Calculated properties

HSE06 hybrid DFT predicts that the (11-20) surface of BaLa2Pt (space group R-3m) (4.2 Å film) (remark: doubtful: it includes the strain energy of another functional's geometry) has a surface energy of 0.65 J/m2.
RPA@r2SCAN predicts that CaPdO3 (space group P6_322, No. 182) has a formation energy of -1.60 eV/atom.
PBEsol+D3(BJ) gives a substitutional chlorine impurity at the iodine site in RbH2SeI (space group Pmma, No. 51) (doped with 25% chlorine) a calculated widest gap near the Fermi level of 3.385 eV and a calculated gap between filled and empty levels of 3.385 eV.
TM predicts that La2PTe (space group R3m, No. 160) has a density of states within about 0.4 eV of the Fermi level of 0.505 states/eV per atom.
DFT (PBEsol) predicts that ordered Mg0.5Hg0.5Te (space group Pmn2_1, No. 31) has an elastic Debye temperature of 151.8 K.
MACE-MPA-0+D3(BJ) (machine-learned potential) predicts that the CaBi2O4(001) surface (space group C2/m, No. 12) (film thickness 18.3 Å) has a surface energy of 0.43 J/m2.
r2SCAN+D3(BJ) predicts that HfZrH4S4 (space group C2/m) has a formation energy of -1.11 eV/atom.
r2SCAN meta-GGA gives a neutral mercury-on-sulfur antisite (next to 4 Zn) in HgZn5S3Se3 (space group Pm, No. 6) (24-atom supercell, elemental reference states) a formation energy of 4.37 eV.
r2SCAN+rVV10 gives TiNb3S8 (space group P-3m1, No. 164) a calculated band gap of 0.00 eV.
DFT (PBEsol) predicts that a neutral aluminum vacancy (site 2 of 2) in Sc4Al3N7 (space group C2/m, No. 12) (42-atom supercell, elemental reference states) (remark: doubtful) has a formation energy of 8.00 eV.
r2SCAN+SOC gives a neutral La-on-Zr antisite in LaZr2Ir2 (space group I4/mmm) (25-atom cell, from the pure elements) (remark: doubtful: it includes the strain energy of another functional's geometry) a formation energy of 1.34 eV.
DFT-LDA gives a substitutional gallium impurity at the carbon site (site 1 of 2) in Y2C3N6 (space group C2/m, No. 12) (substitution level 1/9) (remark: doubtful: it includes the strain energy of another functional's geometry) a substitution energy of 2.86 eV.